First-principles data

With r²SCAN+rVV10, we obtain for a CuInP2Se6 monolayer isostructural with monolayer CuInP2S6 (biaxial strain ε = -1%, optimized from a polar starting geometry, P↑) (remark: this method missed its lab check) a height of the mobile cation above the layer's middle of 1.298 Å.